First-principles data

r2SCAN meta-GGA run on Zr2Ni2Pd (P4/mbm, tetragonal) finished: Zr-site V_zz = -2.31 ×10²¹ V/m², asymmetry parameter η of the Zr EFG tensor = 0.71, Zr quadrupolar coupling magnitude = 9.83 MHz, frequency of the uppermost Zr NQR line = 2.73 MHz, Ni-site V_zz = 7.83 ×10²¹ V/m², asymmetry parameter η of the Ni EFG tensor = 0.16
r2SCAN+rVV10 run on CsLa2CuTeS3 (Cmcm, orthorhombic) finished: Cs-site V_zz = 5.46 ×10²¹ V/m², asymmetry parameter η of the Cs EFG tensor = 0.03, Cs quadrupolar coupling magnitude = 0.453 MHz, frequency of the uppermost Cs NQR line = 0.097 MHz, La-site V_zz = 4.00 ×10²¹ V/m², asymmetry parameter η of the La EFG tensor = 0.73